Q: What does r2SCAN give for CaZnF4 [P21/c]?
A: The field gradient Vzz (Ca) is 3.87 ×10²¹ V/m², the field gradient's asymmetry (Ca) is 0.62, the quadrupole coupling size (Ca) is 3.82 MHz, the highest NQR line (Ca) is 0.786 MHz, the field gradient Vzz (Zn) is 5.56 ×10²¹ V/m² and the field gradient's asymmetry (Zn) is 0.93.

Q: What does r2SCAN give for Zn$_{2}$Cu [Cmcm]?
A: The field gradient Vzz (Cu) is 0.59 ×10²¹ V/m², the field gradient's asymmetry (Cu) is 1, the quadrupole coupling size (Cu) is 3.16 MHz and the highest NQR line (Cu) is 1.82 MHz.

Q: What does r2SCAN+rVV10 give for NaCsAsCl$_{6}$ [P312]?
A: The field gradient Vzz (Cl) is 21.7 ×10²¹ V/m², the field gradient's asymmetry (Cl) is 0.10, the quadrupole coupling size (Cl) is 43.0 MHz and the highest NQR line (Cl) is 21.5 MHz.

Task: estimate the r2SCAN result for InAg$_{4}$Ba$_{5}$ [P4/mmm].
Answer: field gradient Vzz (In) -9.81 ×10²¹ V/m², field gradient's asymmetry (In) 0.00, quadrupole coupling size (In) 183 MHz and highest NQR line (In) 30.5 MHz

Q: What does r2SCAN give for CaCl$_{3}$F$_{12}$ [R3c]?
A: The field gradient Vzz (Ca) is 0.98 ×10²¹ V/m², the field gradient's asymmetry (Ca) is 0.00, the quadrupole coupling size (Ca) is 0.964 MHz, the highest NQR line (Ca) is 0.207 MHz, the field gradient Vzz (Cl) is -64.6 ×10²¹ V/m² and the field gradient's asymmetry (Cl) is 0.04.

Q: What does r2SCAN give for HfPo [P6$_{3}$/mmc]?
A: The field gradient Vzz (Hf) is 5.08 ×10²¹ V/m², the field gradient's asymmetry (Hf) is 0.00, the quadrupole coupling size (Hf) is 414 MHz, the highest NQR line (Hf) is 88.7 MHz, the field gradient Vzz (Po) is 26.6 ×10²¹ V/m² and the field gradient's asymmetry (Po) is 0.00.

Task: estimate the r2SCAN result for AlGa$_{2}$AuLa [Imm2].
Answer: field gradient Vzz (La) 6.84 ×10²¹ V/m², field gradient's asymmetry (La) 0.08, quadrupole coupling size (La) 34.1 MHz, highest NQR line (La) 7.29 MHz, field gradient Vzz (Al) 2.62 ×10²¹ V/m² and field gradient's asymmetry (Al) 0.68

Task: estimate the r2SCAN+rVV10 result for SnHgAg$_{2}$S$_{4}$ [I-42m].
Answer: field gradient Vzz (Ag) -3.82 ×10²¹ V/m², field gradient's asymmetry (Ag) 0.00, field gradient Vzz (Sn) -0.38 ×10²¹ V/m², field gradient's asymmetry (Sn) 0.00, field gradient Vzz (S) 10.5 ×10²¹ V/m² and field gradient's asymmetry (S) 0.81

Q: What does r2SCAN give for Co$_{2}$La$_{3}$ [R-3c]?
A: The field gradient Vzz (La) is -7.49 ×10²¹ V/m², the field gradient's asymmetry (La) is 0.44, the quadrupole coupling size (La) is 37.3 MHz, the highest NQR line (La) is 7.84 MHz, the field gradient Vzz (Co) is -3.80 ×10²¹ V/m² and the field gradient's asymmetry (Co) is 0.00.

Task: estimate the r2SCAN result for AlAu$_{6}$Sr [P4/mmm].
Answer: field gradient Vzz (Sr) 4.68 ×10²¹ V/m², field gradient's asymmetry (Sr) 0.00, quadrupole coupling size (Sr) 34.5 MHz, highest NQR line (Sr) 5.75 MHz, field gradient Vzz (Al) -0.14 ×10²¹ V/m² and field gradient's asymmetry (Al) 0.00

Q: What does r2SCAN give for Rh$_{9}$Zr$_{3}$Y$_{3}$Si$_{2}$ [P-62m]?
A: The field gradient Vzz (Si) is -1.34 ×10²¹ V/m² and the field gradient's asymmetry (Si) is 0.00.

Task: estimate the r2SCAN result for Ga$_{2}$Cu$_{4}$Sr [I4/mcm].
Answer: field gradient Vzz (Sr) 11.4 ×10²¹ V/m², field gradient's asymmetry (Sr) 0.00, quadrupole coupling size (Sr) 83.8 MHz, highest NQR line (Sr) 14.0 MHz, field gradient Vzz (Cu) -2.59 ×10²¹ V/m² and field gradient's asymmetry (Cu) 0.26

Q: What does r2SCAN give for CaSc2Pd2 [P4/mbm]?
A: The field gradient Vzz (Ca) is 5.04 ×10²¹ V/m², the field gradient's asymmetry (Ca) is 0.00, the quadrupole coupling size (Ca) is 4.98 MHz, the highest NQR line (Ca) is 1.07 MHz, the field gradient Vzz (Sc) is 2.66 ×10²¹ V/m² and the field gradient's asymmetry (Sc) is 0.08.

Task: estimate the r2SCAN result for Cu$_{5}$Pd$_{7}$Y [Imm2].
Answer: field gradient Vzz (Y) 1.55 ×10²¹ V/m² and field gradient's asymmetry (Y) 0.16

Task: estimate the r2SCAN result for EuTa2O6 [Pnma].
Answer: field gradient Vzz (Eu) 13.7 ×10²¹ V/m², field gradient's asymmetry (Eu) 0.01, quadrupole coupling size (Eu) 299 MHz, highest NQR line (Eu) 89.6 MHz, field gradient Vzz (Ta) -11.2 ×10²¹ V/m² and field gradient's asymmetry (Ta) 0.46

Task: estimate the r2SCAN result for Rh$_{3}$ZrSc$_{2}$Si$_{3}$ [Amm2].
Answer: field gradient Vzz (Sc) -0.56 ×10²¹ V/m², field gradient's asymmetry (Sc) 0.09, quadrupole coupling size (Sc) 2.96 MHz, highest NQR line (Sc) 0.633 MHz, field gradient Vzz (Zr) 0.95 ×10²¹ V/m² and field gradient's asymmetry (Zr) 0.28